Simulation summary

[HSE06+SOC] L12 ZrPt3 in No. 221: undoped Seebeck coefficient with scattering by density of states (300 K) = 21 μV/K, undoped Seebeck coefficient with scattering by density of states (600 K) = 45 μV/K, undoped Seebeck coefficient with scattering by density of states (900 K) = 56 μV/K
[HSE06+SOC] CrB-type NbB, conduction electrons: Seebeck coefficient at 300 K (doping 1e+18 per cm³) = -11 μV/K, Seebeck coefficient at 300 K (doping 1e+19 per cm³) = -11 μV/K, Seebeck coefficient at 300 K (doping 1e+20 per cm³) = -10 μV/K, Seebeck coefficient at 300 K (doping 1e+21 per cm³) = -9 μV/K